DFT results

Within hybrid DFT (HSE06), P on O's site in monoclinic HfO2 (P21/c) (on the O site with 3 Hf neighbours at a mean 2.08 Å, net spin 0 μB at charge +3 and 1 μB at charge +2, in a metastable form at charge +3) (remark: it has rearranged away from the named sites; one charge is never the lowest (negative U); one vibration describes it poorly; such values missed their lab check) is found to have a Huang Rhys factor (charge +3, from the geometry of charge +2) of 36, an effective phonon energy (charge +3, along the +3/+2 configuration coordinate) of 57 meV, a Huang Rhys factor (charge +2, from the geometry of charge +3) of 48, an effective phonon energy (charge +2, along the +3/+2 configuration coordinate) of 26 meV and an emission width at 0 K (electron capture at charge +3) of 0.41 eV. Sb_Si in β-Si3N4 (net spin 1 μB at charge -2 and 0 μB at charge -3) was studied in DD-r2SCAN (remark: it has rearranged away from the named sites; one vibration describes it poorly; such values missed their lab check), where its Huang Rhys factor (charge -2, from the geometry of charge -3) equals 36, its effective phonon energy (charge -2, along the -2/-3 configuration coordinate) equals 41 meV, its Huang Rhys factor (charge -3, from the geometry of charge -2) equals 23, its effective phonon energy (charge -3, along the -2/-3 configuration coordinate) equals 46 meV and its emission width at 0 K (hole capture at charge -3) equals 0.47 eV.